Computed values

Crystal & Symmetry & Method & Remark & Magnetic moment [μB/atom] \\
\hline
K2MgHfSe4 & P2/m, no. 10 & r2SCAN+rVV10 & - & 0.0 \\
Ba2AgBi & Fm-3m, no. 225 & r2SCAN+rVV10 & - & 0.0 \\
HfAu & P4/nmm, no. 129 & GGA-PBE & - & 0.0 \\
MnSeI & Pmmn, no. 59 & r2SCAN+rVV10 & - & 1.3 \\
Gd2SiS & R-3m, no. 166 & GGA-PBE & - & 0.0 \\
Cu2HgI4 & P-42m, no. 111 & r2SCAN+rVV10 & - & 0.0 \\
Y2Co12Ni5 & R3m, no. 160 & GGA-PBEsol & - & 1.0 \\
Ba2AuTl & Cmcm & r²SCAN & - & 0.0 \\
Rb2NaMoF6 & P4/mmm & r2SCAN+U & - & 0.0 \\
Hf2RuPdSb2 & I-42d, no. 122 & GGA-PBE & - & 0.0 \\
Mg3Bi7 & R-3m, no. 166 & r2SCAN+rVV10 & - & 0.0 \\
Zr3Mn3C & Fd-3m, no. 227 & r²SCAN & - & 0.3 \\
CsSbF6 & R-3m & GGA-PBE & - & 0.0 \\
NbBe2H9 & P422, no. 89 & r²SCAN & - & 0.0 \\
CuV4S8 & F-43m, no. 216 & r²SCAN & - & 0.4 \\
RbCu3S2 & P-3m1, no. 164 & GGA-PBE & - & 0.0 \\
CeTa2Si2N & P4/mmm, no. 123 & GGA-PBE & - & 0.0 \\
K2Mn3FeAs4 & P42/mcm, no. 132 & r²SCAN & - & 0.0 \\
SbPCl10 & P4/n, no. 85 & r2SCAN+D4 & - & 0.0 \\
Pb3Cd4Te2I10 & P-3m1, no. 164 & r2SCAN+rVV10 & - & 0.0 \\
Y2Te3 & Immm, no. 71 & r²SCAN & - & 0.0 \\
Mn5ZrSi8O24 & C222, no. 21 & r2SCAN+U+rVV10 & the magnetic order is undecided & 0.0 \\
KAs4O6Br & P6/mmm, no. 191 & GGA-PBE & - & 0.0 \\
NaNiMnO4 & P21/m, no. 11 & r2SCAN+U & the magnetic order is undecided & 0.6 \\
Cs3ZnP2H & Cm & r²SCAN & - & 0.0 \\
SiO2 & I-43m, no. 217 & r²SCAN & - & 0.0 \\
RhTeBr & P2/m, no. 10 & r2SCAN+rVV10 & - & 0.0 \\
La3Pt2Si6 & P-4m2, no. 115 & r²SCAN & - & 0.0 \\
C5H6OS2 & P21, no. 4 & r2SCAN+D4 & - & 0.0 \\
UIr2Si2 & P4/nmm, no. 129 & r²SCAN & - & 0.0 \\
Hg2ZnF6 & R-3, no. 148 & HSE & - & 0.0 \\
ZnIrF7 & Imma, no. 74 & r²SCAN & - & 0.0 \\